Computed values

With r²SCAN+rVV10, we obtain for polar Pca2₁ HfO₂ with cation-site fractions of 12.5% Y and 6.25% W (unstressed, disorder represented by a single Hf₂₆Y₄W₂O₆₄ quasirandom cell) an average Born effective charge of Y of 4.04 e, an average Born effective charge of Hf of 5.22 e, an average Born effective charge of W of 6.54 e and an average Born effective charge of O of -2.58 e.